formula	space group	system	experimental value	theory	ΔEf [eV/atom]
In2TiGe	Cmcm	-	-	r2SCAN meta-GGA	-0.11
WLaO5	P-1	-	-	r²SCAN+rVV10	-2.82
Ti2NiTe5	C2/m	-	-	r²SCAN+rVV10	-0.61
ilmenite NaSbO3	-	-	-	r2SCAN meta-GGA	-1.79
In2NiO5	R-3	-	-	r²SCAN+U	-1.38
Y9C	P63/mmc	-	-	r2SCAN meta-GGA	-0.07
TaSnAlO6	P42nm	-	-	r²SCAN+rVV10	-2.79
MnLaSbTe	Pmmn	-	-	r²SCAN+rVV10	-1.10
Ni2NdSbO6	P212121	-	-	r²SCAN+U+rVV10	-2.04
Ru2Ti2Si	R-3m	-	-	r2SCAN meta-GGA	-0.79
Ba5GeN2	I4/mmm	-	-	r2SCAN meta-GGA	-0.39
InAuTe2	P42/mbc	-	-	r²SCAN+rVV10	-0.21
VN	P42/mcm	ISPIN = 1	VN (Fm-3m): formation enthalpy -52 kcal/mol (298 K)	r2SCAN meta-GGA	-1.18
Al2S3	P-31m	ISPIN = 1	Al2S3 (P61): formation enthalpy -172.9 kcal/mol (298 K, combustion microbomb calorimetry)	r²SCAN+rVV10	-1.22
Co2VO5	Pnnm	-	-	r²SCAN+U	-1.68
PtCoBaO4	P21/m	-	-	r²SCAN+U	-1.61
La12V6Sn	R-3	-	-	r2SCAN meta-GGA	0.12
MgMn2MoO6	R-3	-	-	r²SCAN+U	-2.22
VMnLu2O6	P21/c	-	-	r²SCAN+U	-3.13
Mg9Tc(CN2)10	P-3m1	-	-	r2SCAN meta-GGA	-0.63
CoTiH3	Cmcm	-	-	r2SCAN meta-GGA	-0.31
Th3La2	R-3m	-	-	r²SCAN+rVV10	0.01
FeBiO4	P2/c	-	-	r²SCAN+U	-1.28
CmPS3	P-1	-	-	r²SCAN+rVV10	-1.23